Task: estimate the r2SCAN result for Co2In3 [P-3m1].
Answer: theoretical density 8.584 g/cm3, mean nearest-neighbour (NN) spacing 2.635 Å, lattice constant a 4.406 Å, cell parameter along the c axis 5.320 Å and In-site bond distance averaged over the first neighbor shell 2.862 Å

Task: estimate the r²SCAN+D3(BJ) result for SnSeTe [P1].
Answer: theoretical density 5.297 g/cm3, mean nearest-neighbour (NN) spacing 2.630 Å, lattice constant a 4.091 Å, b-axis length 6.823 Å, cell parameter along the c axis 7.697 Å and avg. NN distance at the Sn site (4 neighbors) 2.674 Å

Task: estimate the r2SCAN result for CoPd2IrGe8 [C2].
Answer: theoretical density 8.902 g/cm3, mean nearest-neighbour (NN) spacing 2.516 Å, lattice constant a 5.881 Å, b-axis length 11.39 Å, cell parameter along the c axis 5.819 Å and lattice angle β of the conventional cell 90.10 degrees

Q: What does HSE06 give for triclinic InGa₃Al₂As₂Sb₄ [#1] (P1 order with 36% unlike pairs)?
A: The theoretical density is 5.057 g/cm3, the mean nearest-neighbour (NN) spacing is 2.546 Å, the lattice constant a is 7.411 Å, the b-axis length is 9.578 Å and the cell parameter along the c axis is 9.589 Å.

Task: estimate the PBEsol result for UCd2P2O10 [C2/m].
Answer: theoretical density 5.305 g/cm3, mean nearest-neighbour (NN) spacing 1.702 Å, lattice constant a 14.34 Å, b-axis length 5.964 Å, cell parameter along the c axis 5.374 Å and avg. NN distance at the Cd site (4 neighbors) 2.229 Å

Task: estimate the r2SCAN result for orthorhombic Mn₃Nb₂Ru₃ [#65].
Answer: theoretical density 9.112 g/cm3, mean nearest-neighbour (NN) spacing 2.673 Å, lattice constant a 6.465 Å, b-axis length 8.593 Å, cell parameter along the c axis 4.289 Å and Mn-site bond distance averaged over the first neighbor shell 2.829 Å

Q: What does HSE06 give for monoclinic PbCd₂HgSe₄ [#5]?
A: The theoretical density is 6.212 g/cm3 and the mean nearest-neighbour (NN) spacing is 2.706 Å.

Task: estimate the HSE06+D3 result for orthorhombic Sr₂CaCl₆ [#71].
Answer: theoretical density 2.914 g/cm3, mean nearest-neighbour (NN) spacing 2.937 Å, lattice constant a 4.875 Å, b-axis length 6.883 Å, cell parameter along the c axis 14.54 Å and avg. NN distance at the Cl site (3 neighbors) 2.968 Å

Task: estimate the HSE06 result for cubic perovskite AgTaO₃.
Answer: theoretical density 9.025 g/cm3, mean nearest-neighbour (NN) spacing 2.143 Å, lattice constant a 3.957 Å and avg. NN distance at the Ag site (12 neighbors) 2.798 Å
Measurements on AgTaO3 (perovskite type) find a density of 9.244 g/cm³ (X-ray cell volume).

Task: estimate the r2SCAN result for orthorhombic Mo₄Co₂NiAg [#25].
Answer: theoretical density 10.21 g/cm3, mean nearest-neighbour (NN) spacing 2.607 Å, lattice constant a 2.649 Å, b-axis length 4.304 Å, cell parameter along the c axis 19.05 Å and avg. NN distance at the Ag site (12 neighbors) 2.741 Å

Task: estimate the HSE06+D3 result for monoclinic C₅H₈Te₃ [#15].
Answer: theoretical density 2.973 g/cm3, mean nearest-neighbour (NN) spacing 1.328 Å, lattice constant a 11.89 Å, b-axis length 8.659 Å, cell parameter along the c axis 9.938 Å and lattice angle β of the conventional cell 99.97 degrees

Q: What does HSE06 give for tetragonal Ta₄Fe₂NiPtSn₄ [#82]?
A: The theoretical density is 12.04 g/cm3, the mean nearest-neighbour (NN) spacing is 2.551 Å, the lattice constant a is 6.004 Å, the cell parameter along the c axis is 11.96 Å and the avg. NN distance at the Ta site (10 neighbors) is 2.839 Å.

Task: estimate the PBEsol result for cubic Zn₄C [#221].
Answer: theoretical density 6.523 g/cm3, mean nearest-neighbour (NN) spacing 2.227 Å, lattice constant a 4.114 Å and avg. NN distance at the C site (6 neighbors) 2.057 Å

Q: What does r2SCAN give for Co2AgCu [I-4m2]?
A: The theoretical density is 9.443 g/cm3, the mean nearest-neighbour (NN) spacing is 2.482 Å, the lattice constant a is 5.254 Å and the cell parameter along the c axis is 14.74 Å.

Task: estimate the PBEsol result for V3CrN4 [R-3m].
Answer: theoretical density 6.407 g/cm3, mean nearest-neighbour (NN) spacing 2.032 Å, lattice constant a 2.897 Å, cell parameter along the c axis 27.90 Å and avg. NN distance at the V site (6 neighbors) 2.042 Å

Task: estimate the r²SCAN+D3(BJ) result for MoF6 [R-3].
Answer: theoretical density 3.596 g/cm3, mean nearest-neighbour (NN) spacing 1.830 Å, lattice constant a 4.959 Å, cell parameter along the c axis 13.66 Å and avg. NN distance at the Mo site (6 neighbors) 1.830 Å
Measurements on MoF6 (orthorhombic, Pnma) find a density of 3.27 g/cm³ (237 K).